Formula & Symmetry & Theory & Result \\
\hline
FeP2O7 & P21 & r2SCAN meta-GGA & computed bandgap energy 0.36 eV \\
Ba₆Ni₂O₉ & R3̄ & r2SCAN+U & ΔHf -2.34 eV/atom \\
HgC₂H₆ & P2₁/c & r2SCAN+D4 & net magnetic moment μ 0.00 μB per atom \\
Cs₂HgPdF₆ & P4/mmm & r2SCAN meta-GGA & V/N 18.0 Å³/atom \\